According to an optimally tuned hybrid, orthorhombic KBF2O2H2 in Fdd2 has a computed band-gap energy of 10.6 eV.
According to r2SCAN meta-GGA, trigonal ScCuTe2 in P3m1 has a computed band-gap energy of 0.4 eV.
According to HSE06 hybrid DFT, orthorhombic GaMg4LiO6 in Fmmm has a computed band-gap energy of 6.2 eV.
At the HSE06 hybrid DFT level, orthorhombic HgPbF4 in Fddd shows a computed band-gap energy of 4.0 eV.
At the r2SCAN meta-GGA level, rhombohedral Be2Ir4V4Ge3 in R3m (nonmagnetic calculation) shows a computed band-gap energy of 0.4 eV.
According to r2SCAN meta-GGA, rhombohedral Ga8Co9Sm2 in R-3m (remark: 4f levels left out) has a computed band-gap energy of 0.0 eV.
At the r²SCAN+U level, monoclinic InNi2NaF8 in C2/m shows a computed band-gap energy of 4.2 eV.
At the r2SCAN meta-GGA level, CsPb3O6 in P-31m shows a computed band-gap energy of 0.0 eV.